DFT results

- Si: silicon with 3 N and 1 Si added, in charge state +1, structure 004d60: r2SCAN ΔE vs. initial structure -1.40 eV